DFT results

[HISS] bixbyite diindium trioxide, complex of an In vacancy and Ga substituting for In (VIn–GaIn), 6-fold O-coordinated In site (mean distance 2.18 Å) and 6-fold O-coordinated In site (mean distance 2.19 Å), total magnetic moment 1 μB for q = -2 and 0 μB for q = -3, metastable configuration for q = -2 (remark: one charge is never the lowest (negative U); such barriers missed their lab check, and real ones can be far lower): classical electron capture barrier at charge -2 from the configuration coordinate diagram = 0.00 eV, non-radiative electron-capture barrier by Marcus theory, starting from charge state -2 = 0.00 eV
[HISS] c-elemental silicon, complex of a substitutional Se impurity and a substitutional Ge impurity (SeSi–GeSi), spin magnetic moments of 1 and 0 μB in charge states +1 and 0, respectively (remark: from an extrapolated curve; such barriers missed their lab check, and real ones can be far lower): classical electron capture barrier at charge +1 from the configuration coordinate diagram = 0.70 eV